1. CuBa$_2$PoO$_6$ [Fm$\bar{3}$m], neutral V$_{\mathrm{Po}}$ defect, supercell of 40 atoms: r2SCAN mean radial displacement of the defect's first coordination shell (positive outward) 0.216 angstrom, largest displacement of a host atom 0.216 angstrom
2. CdTlSbCl$_6$ [P312], neutral V$_{\mathrm{Cl}}$ defect, supercell of 27 atoms: PBEsol mean radial displacement of the defect's first coordination shell (positive outward) 0.079 angstrom, largest displacement of a host atom 0.453 angstrom